Computed values

crystal, symmetry, system, theory, result
rock-salt ScN, Fm-3m, "(110) surface, 6.3 Å film", GGA-PBEsol, surface energy 2.77 J/m2
ordered CdSe0.25S0.75, P-43m, -, revPBE+D3(BJ), frequency of the highest optical mode at Γ in the computed cell 282.4 cm^-1; mixing energy relative to CdSe and CdS in the F-43m structure 4.161 meV per atom